Simulation summary

An O atom (bonded to 2 In, 1 Ga and 1 Zn; 2.86 Å from the defect) at an O vacancy holding one H (charge +1; as H on metal; the missing O was bonded to 2 In and 2 Zn; nearest metals Zn at 1.7 Å, In at 2.3 Å, Zn at 2.4 Å, In at 2.8 Å and Zn at 4.3 Å) in InGaZnO4 in a low-density amorphous state at 5.24 g/cm³ was studied in LAK on r²SCAN geometries (remark: such values missed their lab check; a learned potential made the glass; includes a lasting rearrangement of the glass), where its oxygen-17 quadrupolar coupling C_Q equals 2.44 MHz.